Simulation summary

[RPBE] F diffusion along the coincident-site Cu(111)/TaN(0001) heterointerface (N-terminated, WC-type TaN), 4:3 heterointerface supercell, azimuthal angle 30°, misfit strain of -0.6% and -0.6% accommodated in TaN (remark: the same calculation in r2SCAN missed its lab check; an idealized interface; some host atoms leave their sites in the lowest form): relative energy of interstitial F, referenced to the most stable F state there = 1.26 eV